DFT results

beryllium oxide (101̄0)/aluminum(111) interface | r2SCAN+rVV10 | interfacial separation: 2.47 Å
Be4B on AlN(10-10) | r2SCAN with HSE06 band edges (remark: this method failed its lab check) | n-type SBH: 2.83 eV | p-type SBH: 2.77 eV